First-principles data

Task: estimate the HSE06 on r2SCAN geometries result for an O atom (bonded to 3 In at 2.04 to 2.59 Å) in a-InGaZnO4 model prepared by cooling at 3 K/ps (quenched sample no. 1, free of defects) (remark: such values missed their lab check; a learned potential made the glass).
Answer: quadrupole coupling C_Q of ¹⁷O 5.56 MHz